Simulation summary

When the aqueous cleavage of the Si-Si bond of Si(OH)F-Si on an edge of a ten-atom cage cut from silicon and capped with H, as on a (100) face (a cluster model of silicon) by acid hydrolysis with H3O⁺ (1 M etchant, 3 more waters treated explicitly, associative channel) is calculated with r2SCAN-D4/SMD//B3LYP-D4 (remark: this method missed its lab check; the change with temperature is unreliable; probably too high, as the hydronium must stay beside the bond), the log10 k (Eyring, per bond, k in s⁻¹, 80 °C, 1 M etchant) is -6.3 and the log10 k (Eyring, per bond, k in s⁻¹, 160 °C, 1 M etchant) is -4.8.

When Si-Si bond breaking in SiF₂-Si by H2O with H₃PO₄ assistance, edge site, ten-atom Si cage with H termination, (100)-face cluster model, aqueous (1 M etchant, 3 more waters treated explicitly, associative channel) is calculated with ωB97M-V/C-PCM//B3LYP-D4 (remark: this method missed its lab check; the change with temperature is unreliable), the log10 k (Eyring, per bond, k in s⁻¹, 80 °C, 1 M etchant) is -3.4 and the log10 k (Eyring, per bond, k in s⁻¹, 160 °C, 1 M etchant) is -2.5.

When the aqueous cleavage of the Si-Sb bond of SiH2(OH)-SbH2 (a cluster model of antimony-doped silicon) by HF with H3O⁺ (1 M pre-complexed etchant, +3 explicit H2O, associative route) is calculated with LC-ωPBE-D3(BJ)/SMD//B3LYP-D4 (remark: this method missed its lab check; the change with temperature is unreliable), the log10 of the pseudo-first-order Eyring rate constant per bond in s⁻¹ at 80 °C and 1 mol/L preassociated etchant is -1.2.

We ran ωB97M-V/C-PCM//B3LYP-D4 on the aqueous oxidation of the Ge-Ge bond of Ge(OGeH3)2(GeH3)-GeH3 (a cluster model of germanium under its native oxide) by HO2⁻ (reactants plus 3 explicit H2O, etchant conc. 1 M, multistep oxidative route) (remark: this method missed its lab check; the change with temperature is unreliable; ωB97M-V's barriers for Ge and SiGe are far above those from measured etch rates) and found that its log10 k (Eyring, per bond, k in s⁻¹, 80 °C, 1 M etchant) is 2.6.

We ran LC-ωPBE-D3(BJ)/SMD//B3LYP-D4 on the aqueous cleavage of the Si-C bond of SiF₃-CH₂OH (a cluster model of a low-k film, as made or after a plasma) by water (in neat water with 3 additional explicit waters, associative route) (remark: this method missed its lab check; the change with temperature is unreliable) and found that its log10 of the Eyring rate constant per bond (s⁻¹) in pure water at 80 °C is -7.6 and its log10 of the Eyring rate constant per bond (s⁻¹) in pure water at 160 °C is -5.4.

We ran ωB97M-V/SMD//B3LYP-D4 on the breaking of the Ge-O bond in a cluster model of SiGe, GeH₂(SiH₃)-OH, on reaction with F⁻ in the aqueous phase (1 M etchant, 3 more waters treated explicitly, associative channel) (remark: this method missed its lab check; rough, as its top isn't a saddle) and found that its log10 k (Eyring, per bond, k in s⁻¹, 25 °C, 1 M etchant) is -2.4 and its log k2 (Eyring, per bond, k2 in M⁻¹ s⁻¹, 25 °C, infinite dilution) is -2.4.

We ran LC-ωPBE-D3(BJ)/SMD//B3LYP-D4 on the aqueous cleavage of the W-O bond of WO2(OH)-OWO2OH (a cluster model of WO3) by H3PO4 (4 further explicit waters, etchant at 1 mol/L, a path on which the metal first binds the new group) (remark: this method missed its lab check; the change with temperature is unreliable; B3LYP-D4 and ωB97M-V disagree, so the saddle may be misplaced; the metal has fewer neighbors than in many solids, so may react far more easily than its film; the metal may hold too few waters; ωB97M-V's barriers on metals are below measured ones; forms with a further bridge, which can be much lower, were left out) and found that its log10 k (Eyring, per bond, k in s⁻¹, 80 °C, 1 M etchant) is 6.1 and its log10 k (Eyring, per bond, k in s⁻¹, 160 °C, 1 M etchant) is 7.1.

When hydrolysis of the Si–O bond in the SiO₂ cluster model Si(OH)₃-OSi(OH)₂F by H2O in aqueous solution (in neat water with 3 additional explicit waters, associative route) is calculated with PBE0-D3(BJ)/SMD//B3LYP-D4 (remark: this method missed its lab check; the change with temperature is unreliable), the log10 of the Eyring rate constant per bond (s⁻¹) in pure water at 80 °C is 0.8 and the log10 of the Eyring rate constant per bond (s⁻¹) in pure water at 160 °C is 1.1.

We ran ωB97M-V/C-PCM//B3LYP-D4 on H₃PO₄-mediated In–O bond scission in the In₂O₃ model cluster InF₂(H₂O)-OIn(OH)₂(H₂O) in water (3 extra explicit H2O, [etchant] = 1 M, incoming ligand coordinates to the metal first) (remark: this method missed its lab check; the change with temperature is unreliable; the metal has fewer neighbors than in many solids, so may react far more easily than its film; the metal may hold too few waters; ωB97M-V's barriers on metals are below measured ones; forms with a further bridge, which can be much lower, were left out) and found that its log10 k (Eyring, per bond, k in s⁻¹, 80 °C, 1 M etchant) is 5.9 and its log10 k (Eyring, per bond, k in s⁻¹, 160 °C, 1 M etchant) is 7.1.

When the aqueous oxidation of the Ge-Si bond of GeH(OH)2-SiH3 (a cluster model of SiGe) by H2O2 with HF (3 further explicit waters, etchant at 1 mol/L, its parts already together, multistep oxidation) is calculated with PBE0-D3(BJ)/SMD//B3LYP-D4 (remark: this method missed its lab check; the change with temperature is unreliable; B3LYP-D4 and ωB97M-V disagree, so the saddle may be misplaced; ωB97M-V's barriers for Ge and SiGe are far above those from measured etch rates), the log10 of the pseudo-first-order Eyring rate constant per bond in s⁻¹ at 80 °C and 1 mol/L preassociated etchant is 1.4.

We ran r2SCAN-D4/SMD//B3LYP-D4 on Sn–O bond rupture of the Sn(OH)₃–OIn(OH)₂(H₂O) cluster by water-solvated OH⁻ (model for oxides of In, Ga, Zn or Sn, as in IGZO or ITO) (hydrolysis in 1 M etchant with 3 extra explicit solvent waters) (remark: this method missed its lab check; the change with temperature is unreliable; the metal has fewer neighbors than in many solids, so may react far more easily than its film; the metal may hold too few waters; ωB97M-V's barriers on metals are below measured ones; forms with a further bridge, which can be much lower, were left out) and found that its log10 k (Eyring, per bond, k in s⁻¹, 80 °C, 1 M etchant) is 5.5.

When the aqueous cleavage of the Si-O bond of SiF3-OGa(OH)2(H2O) (a cluster model of a silicate of Ga) by acid hydrolysis with H3O⁺ (3 further explicit waters, etchant at 1 mol/L, associative path) is calculated with r2SCAN-D4/SMD//B3LYP-D4 (remark: this method missed its lab check; the change with temperature is unreliable; the metal has fewer neighbors than in many solids, so may react far more easily than its film; the metal may hold too few waters; forms with a further bridge, which can be much lower, were left out), the log10 k (Eyring, per bond, k in s⁻¹, 80 °C, 1 M etchant) is 8.0 and the log10 k (Eyring, per bond, k in s⁻¹, 160 °C, 1 M etchant) is 7.9.

We ran LC-ωPBE-D3(BJ)/SMD//B3LYP-D4 on Zr-O bond breaking by HF₂⁻(aq) in ZrO₂ modeled as a Zr(OH)₃-OZr(OH)₃ cluster (6 extra explicit H2O, [etchant] = 1 M, incoming ligand coordinates to the metal first) (remark: this method missed its lab check; the change with temperature is unreliable; the metal has fewer neighbors than in many solids, so may react far more easily than its film; the metal may hold too few waters; ωB97M-V's barriers on metals are below measured ones; forms with a further bridge, which can be much lower, were left out) and found that its log10 k (Eyring, per bond, k in s⁻¹, 80 °C, 1 M etchant) is 3.9.

When the aqueous cleavage of the Ge-O bond of GeH(SiH3)2-OH (a cluster model of SiGe) by acid hydrolysis with H3O⁺ (3 further explicit waters, etchant at 1 mol/L, associative path) is calculated with r2SCAN-D4/SMD//B3LYP-D4 (remark: this method missed its lab check; the change with temperature is unreliable), the log10 k (Eyring, per bond, k in s⁻¹, 80 °C, 1 M etchant) is 7.3 and the log10 k (Eyring, per bond, k in s⁻¹, 160 °C, 1 M etchant) is 6.8.

When aqueous HO₂⁻ oxidation of the corner SiF-Si bond on an H-terminated Si10 cage representing Si(111) (reactants plus 3 explicit H2O, etchant conc. 1 M, multistep oxidative route) is calculated with r2SCAN-D4/SMD//B3LYP-D4 (remark: this method missed its lab check; the change with temperature is unreliable), the log10 k (Eyring, per bond, k in s⁻¹, 80 °C, 1 M etchant) is 4.7.

We ran DLPNO-CCSD(T)/CBS//B3LYP-D4 plus ωB97M-V/SMD solvation on aqueous-phase Si–N bond scission by F⁻/NH₄⁺ in the SiN_x model cluster SiH(OH)₂-NHSiH₃ (1 M pre-complexed etchant, +3 explicit H2O, associative route) (remark: this method missed its lab check; the change with temperature is unreliable; ωB97M-V's Si-N barriers are far below those from measured etch rates) and found that its log10 of the pseudo-first-order Eyring rate constant per bond in s⁻¹ at 80 °C and 1 mol/L preassociated etchant is 1.8.